Simulation summary

triclinic KAu(IO₃)₄ [P1, no. 1] | r²SCAN | formation energy -0.46 eV per atom
orthorhombic Hf₃Zr₃NiTe₂ [Amm2, no. 38] | r²SCAN | formation energy -0.60 eV per atom
monoclinic RbS₃ [C2, no. 5] | r²SCAN+rVV10 | formation energy -0.63 eV per atom
monoclinic Pb₂O(IO₃)₂ [Pc, no. 7] | r²SCAN+rVV10 | formation energy -0.72 eV per atom
CaLu2Po4 [Cmmm] | r²SCAN+rVV10 | formation energy -1.20 eV per atom
orthorhombic ordered Ba₀.₅Sr₀.₅AlSi [Pmm2, no. 25] | r²SCAN | formation energy -0.46 eV per atom
orthorhombic CsCuSe [Cmcm, no. 63] | HSE06 | formation energy -0.84 eV per atom
cubic Pt₂Be [Fm-3m, no. 225] | r²SCAN | formation energy -0.55 eV per atom
cavoite (CaV₃O₇) | r²SCAN+U | formation energy -2.72 eV per atom
β-BBO (BBO) | r²SCAN | formation energy -2.89 eV per atom
orthorhombic Cs₃Pt₂Ge₂Br [Cmcm, no. 63] | r²SCAN+rVV10 | formation energy -0.80 eV per atom
TlPb2Ta3O10 [P4/mmm] | r²SCAN | formation energy -2.46 eV per atom
tetragonal SrPtN [P4/mmm, no. 123] | r²SCAN | formation energy -0.80 eV per atom
monoclinic Li₃TlCl₆ [C2, no. 5] | r²SCAN+rVV10 | formation energy -1.63 eV per atom
trigonal Mo₂CCl₂ [P-3m1, no. 164] | vdW-DF-cx | formation energy -0.56 eV per atom
tetragonal BaZn₂As₂ | r²SCAN+rVV10 | formation energy -0.82 eV per atom